tetragonal PbSnNb2O6 (P4/mmm), (100)-plane biaxial strain: +2.4%, cell clamped out of plane; PBE; near-Fermi-level density of states (DOS, window half-width ≈ 0.2 eV) 0.433 states/eV per atom
tetragonal tantalum trialuminide (I4/mmm), same cell size and shape as VAl3; PBE; near-Fermi-level density of states (DOS, window half-width ≈ 0.2 eV) 0.139 states/eV per atom; VRH shear modulus G 129.3 GPa; Young's modulus (Voigt–Reuss–Hill average) 312.7 GPa; elastic tensor component C11 315.0 GPa; elastic tensor component C12 136.4 GPa; elastic tensor component C13 89.31 GPa
LaNi2Ge2 (I4/mmm); PBE; near-Fermi-level density of states (DOS, window half-width ≈ 0.2 eV) 0.786 states/eV per atom
hexagonal Ag3Cd (P63/mmc), uniaxially strained by +1.5% along [0001]; revTPSS; near-Fermi-level density of states (DOS, window half-width ≈ 0.2 eV) 0.230 states/eV per atom